DFT results

| compound | case | method | remark | activation energy offset from zirconium self-diffusion by vacancy hopping (migration energy difference minus vacancy binding energy) [eV] |
|---|---|---|---|---|
| Hf_Zr in a-Ni50Zr50 | averaged over the different sites | r2SCAN | this method missed its lab check; a learned potential made the glass; only 2 sites gave a value; sites were chosen for an easy hop of the host's atom | 0.11 |